Computed values

PBE0-D3(BJ) gives gaseous Zr(OMe)4(PMe3) a shortest Zr-O distance (centre to ligand) of 1.935 Å, a longest Zr-O distance (centre to ligand) of 1.981 Å, a Zr-P distance (centre to ligand) of 2.889 Å, an intrinsic atomic orbital charge on the central Zr of 1.53 e and a Bader charge on the central Zr of 2.63 e.